Calculated properties

## orthorhombic TiZn5 [Cmmm, No. 65], on the lattice of HfZn5
DFT (r2SCAN) results
remark: without LO-TO splitting
top zone-centre optical mode: 244 cm^-1

## tetragonal Sr2CaInN [P4/mmm, No. 123]
hybrid DFT (HSE06) results
calculated band gap Eg: 0.00 eV

## trigonal InGa2N2As [P3m1, No. 156], +3.6% biaxial strain in the (10-10) plane
DFT (r2SCAN) results
remark: without LO-TO splitting
top zone-centre optical mode: 604 cm^-1

## rhombohedral Li2NaInCl6 [R3, No. 146]
DFT (PBEsol) results
remark: without LO-TO splitting
top zone-centre optical mode: 287 cm^-1

## monoclinic YInSc2Ga2N6 [Cm, No. 8]
DFT (PBEsol) results
frequency of the lowest Γ-point optical mode (negative values denote imaginary frequencies): 81.08 cm^-1
relative permittivity εr (electronic contribution, averaged over directions): 8.497
static refractive index n(0) averaged over directions: 2.915

## AuAlS2 [C2/c], +1.5% biaxial strain in the (001) plane
DFT (r2SCAN) results
E_strained − E_unstrained: 3.477 meV/atom
mean in-plane stress (negative in compression): 1.966 GPa

## InGeSbSe4 [R3m]
rVV10 results
remark: without LO-TO splitting
top zone-centre optical mode: 200 cm^-1

## orthorhombic Ag2HgSnS2Se2 [Fmm2, No. 42], -1.2% biaxial strain in the (001) plane
hybrid DFT (HSE06) results
V/N: 26.3 Å^3/atom

## cubic Mg2C (dimagnesium carbide) [Fm-3m, No. 225], +2.25% biaxial strain in the (110) plane, other dimensions held
DFT (LDA) results
E_strained − E_unstrained: 9.920 meV/atom
mean in-plane stress (negative in compression): 5.222 GPa

## tetragonal TaW2Mo2 [I4/mmm, No. 139]
EAM (force field) results
remark: without LO-TO splitting
top zone-centre optical mode: 216 cm^-1

## rhombohedral Ca3Al2Te6 [R3, No. 146], -3% biaxial strain in the (0001) plane, other dimensions held
hybrid DFT (HSE06) results
calculated band gap Eg: 1.85 eV

## Zn4SSe3 [Cm], -1.5% biaxial strain in the (001) plane
DFT (PBEsol) results
E_strained − E_unstrained: 3.161 meV/atom
mean in-plane stress (negative in compression): -1.586 GPa